r²SCAN run on CdGaAsS [#160], (01-18) facet finished: surface energy = 0.6 J/m2
r²SCAN run on rutile-type silicon(IV) oxide, (100) facet finished: ionization potential = 8.9 eV [experiment: SiO2 (amorphous): ionisation energy 9.4 eV]
r²SCAN run on Y2MgPd2 [#127] finished: bulk modulus = 81 GPa
r²SCAN run on Ba2IrO3 [Immm] finished: volume = 17 Å³/atom